Simulation summary

## Zr5ZnSn3 [Cmcm]
DFT (r2SCAN) results
shear modulus μ: 49 GPa
modulus of elasticity in tension: 128 GPa

## ordered Mg0.8Cd0.2S(31-2) surface [C2/m]
r²SCAN+rVV10 results
surface formation energy: 0.60 J m⁻²

## W2HfMg3Li2O12 [R3], neutral vacant O site
r²SCAN+U results
change in net magnetic moment per vacancy: 2 Bohr magnetons

## Sn7Co16Fe8B [Fm-3m]
DFT (r2SCAN) results
highest magnetic moment on any atom: 3.19 Bohr magnetons
μ_0M: 1.34 T
spin polarization ratio at the Fermi energy (absolute value): 100 %
magnetic energy difference ΔE = E_other − E_FM (lowest-energy other order): 110 meV per magnetic atom